HSE gives a Si dangling bond (backed by two Si and one O) with added NH2 near the interface of La-doped HfO2/SiO2 on Si(001) (0.4 Å deep in Si, interface 4, bottom Si(001)/SiO₂ interface) (remark: one site in one model; shallow levels aren't counted; a lower structure may be missing; its depth differs with its charge) a charge state of lowest formation energy over the whole Si band gap of 0.00 e.

ωB97X-D3(BJ) gives gas-phase HBr activation by W(CO)₅ through oxidative addition to yield WHBr(CO)₅ a q(W) (Hirshfeld, reactant 1) of 0.13 e, a second reactant's reacting Br–H bond length of 1.42 Å, a Mayer bond order (MBO) of the reactive Br–H bond in the second reactant of 0.99 and a Hirshfeld atomic charge q(Br) in the second reactant of -0.10 e.

LDA on r2SCAN+rVV10 geometries predicts that the Fe_Ti–V_O pair at a (110)-oriented 180° domain wall of tetragonal PbTiO₃ (clamped in a and b to SrTiO₃, in the +1 charge state, at (0.5, 0.5, 0.5) and (0.5, 0.5, 0) of the paraelectric parent's unit cell, with 91 Å² of domain wall per defect) (remark: not checked against measurements; may not be converged with the cell's length) has a domain-wall motion barrier without the defect, for the same wall area of 0.373 eV.

r2SCAN+rVV10 gives the reaction Si-O + H2S → Si-SH + H-O of one molecule with one Si-O bond in P2O5-SiO2 glass with an atomic ratio Si:P of 8:1 (model composition Si₃₂P₄O₇₄) (site selected as typical, Si–O distance 1.62 Å, first shell of 4 O for the attacked Si and 2 Si for the leaving O, Si–O–Si = 148°) (remark: the glass is a bond-switching model) a ZPE(pre-reaction complex) − ZPE(free molecule) − ZPE(empty glass) of 0.11 eV, a zero-point correction to ETS, with the free gas and the empty glass as reference of 0.03 eV and a reaction-energy zero-point correction ΔZPE (free gas and pristine glass as reference) of 0.16 eV.

HSE06 ΔSCF on r2SCAN+rVV10 geometries predicts that a V atom (in C3H7O2V; bonded to 2 O, and to 2 O of the surface) of the adsorbed product of the step O-H* + O-VO(OiPr)2* → (O)2VO(OiPr)* + iPrOH (earlier: VO(OiPr)3 binds at O-H and loses OiPr as iPrOH) on amorphous SiO₂ with 4.1 OH groups/nm² (adsorption density 0.69 nm⁻²) (remark: not checked against measurements; one small patch, and a learned potential made the glass; the surface is metastable, as it has a lower form; the product may have lower forms; less sure, as electrons probably drifted into a level that the hole pulls down; less sure for a transition metal in a compound) has a core-level V 2p3/2 binding-energy shift (relative to V bonded to 4 O in gaseous VO(OiPr)3) of 1.28 eV.

HSE predicts that interstitial O near the interface of amorphous Al2O3 on β-Ga2O3(-201) (0.7 Å into the β-Ga2O3 from interface 1, bonded to 3 Ga at charge +1, bonded to 3 Ga at charge -2) (remark: one site in one model; the defect moves or rebonds away from this site; not converged with the cell's size; its depth differs with its charge; this method missed its lab check) has a (0/-2) CTL referenced to the VBM of β-Ga₂O₃ of 3.32 eV, a transition level below conduction band of β-Ga2O3 (0/-2) of 0.87 eV, an Et − Ev (0/-2), a-Al₂O₃ of 2.63 eV and an energy from the 0/-2 transition level up to the amorphous Al₂O₃ CBM of 2.81 eV.

rev-vdW-DF2 gives O adsorbed on Si/Ti-terminated Ti₅Si₃(0001) (O areal density 2.1 nm⁻², minimum-energy site) a height of O relative to the top atomic plane of the clean surface of 0.77 Å, a nearest-neighbor O–Ti distance of 1.93 Å and a net charge on oxygen (Bader partitioning) of -1.19 e.

r2SCAN with a full core hole predicts that an O atom (of a hydroxyl; neighbours Zn at 1.91 Å (which has 4 O), Zn at 1.96 Å (4 O); H at 0.984 Å; 0.98 Å from the defect) at interstitial H (charge +1; as a hydroxyl; nearest metals Zn at 2.3 Å, Zn at 2.4 Å, Ga at 2.5 Å, Zn at 2.8 Å and Zn at 3.0 Å) in amorphous Ga-Zn mixed oxide with a molar Ga-to-Zn ratio of 1:2 (broadened by 1 eV, energy scale aligned to the experimental peak of ZnO) (remark: not checked against measurements; a learned potential made the glass) has an O K-edge XAS peak cross-section (1st of 2 peaks) of 1.31 Mb and an O K-edge absorption cross section at the 2nd of 2 peaks of 0.45 Mb.

r2SCAN + transition-state theory gives amorphous indium tin zinc oxide (In:Sn:Zn = 1:1:1 in atomic ratio) with interstitial hydrogen (150-atom model no. 6) (remark: a learned potential made the glass; the activation energy is too high, to judge by measurements on In-Ga-Zn oxides) an Arrhenius Ea of defect diffusivity D, charge +1, 100–400 °C of 1.25 eV and a lg(D0 / cm² s⁻¹), charge state +1, Arrhenius fit over 100–400 °C of -1.5.

HSE predicts that an O vacancy near the interface of Al2SiO5 on GaN(0001) (2.5 Å into the amorphous Al2SiO5 from interface 2, the N face, (000-1), of GaN against Al2SiO5, at a site bonded to 1 Al + 1 Si) (remark: one site in one model; shallow levels aren't counted; a nearby site is lower; a lower state of another sort isn't counted; a lower structure may be missing) has a stable charge state at the VBM of GaN of 2 e and an equilibrium charge state with EF at the conduction band edge of GaN of 0.00 e.

HISS gives a regular carbon-carbon bond close to the polar-face 4H-SiC/SiO₂ interface in model 4 (1.1 Å into the 4H-SiC from interface 1, the Si face, (0001), of 4H-SiC against SiO2, total charge 0, reaction: C-C + H2S → C-SH + H-C) (remark: one path at one site in one model; an end point may not be fully relaxed; the path dips below its end; not checked against measurements) an energy change of the reaction (products minus reactants) of 1.31 eV.

r²SCAN gives Zn₂SnO₄ (P₄₁₂₂) doped to 1.5×10²¹ cm⁻³ with Ta on the Zn sublattice (6.25% of sites) (neutral dopant in a periodic supercell, site coordinated by 6 O, undoped r2SCAN lattice parameters, site symmetry 1, without SOC) (remark: not checked against measurements; its carriers are neither clearly free nor bound) a doping-induced valence band edge shift (aligned at the host cores) of -0.102 eV, a spectral weight retained by the valence band edge of 82 %, a Ta-projected weight of the valence-band edge of 0.2 % and a minority-minus-majority spin splitting of the valence band maximum (VBM) of 0.005 eV.

ωB97X-D3(BJ) predicts that the initial complex formed between MoO(CH₃O)₂Cl₂ and CH₃OH in the gas phase before protolytic cleavage to MoO(CH₃O)₃Cl and HCl (spin-zero state) has a r(H–Cl) for the bond made in the reaction of 2.53 Å and a Mayer bond order of the new H–Cl bond made by the reaction of 0.03.

GGA-PBEsol predicts that the band of the antisymmetric Hf-O stretch of O bonded to three Hf (mixed with the skeletal bend at Hf bonded to six O; skeletal bend at Hf bonded to seven O; the higher in wavenumber of 2 such; one mode per cell) at the reacting site before the step O-H* + O-HfCl3* → (O)2HfCl2* + HCl (earlier: HfCl4 binds at O-H and loses Cl as HCl; one surface proton had also moved) on hydroxylated (001)-oriented monoclinic HfO₂ surface with 7.6 × 10¹⁴ bridging OH/cm² (computational cell 1.1 nm² in area) (remark: not checked against measurements) has an integrated IR absorption intensity per cell, polarised along the surface normal of 99 km/mol.

HSE gives a Si vacancy with added 3 H near the interface of pseudomorphic Si0.5Ge0.5 on Si(001) (3.4 Å from interface 1 on the Si side) (remark: one site in one model; the defect moves or rebonds away from this site; not checked against measurements) a binding energy of 3 H relative to free atoms (positive = bound), in charge state -1 before and after of 8.83 eV.

r2SCAN ΔSCF on r2SCAN+rVV10 geometries predicts that a surface O atom (bonded to Cu, and to C and Zn of the adsorbate; 1.1 Å above the adsorbate-free surface's top heavy atom) beside reacted ZnEt2 (split into C2H5Zn (on Cu and O) and C2H5O (with O from the slab, with no bond to the surface)) on bare Cu2O(111) (coverage 0.81 per nm²) (remark: its lab check passed, but had no case like this; another termination may be more stable; the surface is metastable, as it has a lower form; includes a rearrangement of the slab; other products may be lower) has a binding energy Eb of the oxygen 1s level with respect to the vacuum level of the surface without adsorbates (calibrated to one measured line) of 536.62 eV, a ΔEB(O 1s) relative to the substrate line of 0.89 eV, an initial-state contribution to the O 1s core-level shift relative to the substrate peak of -0.18 eV and a core-hole screening contribution to the O 1s BE shift relative to the substrate signal of 1.07 eV.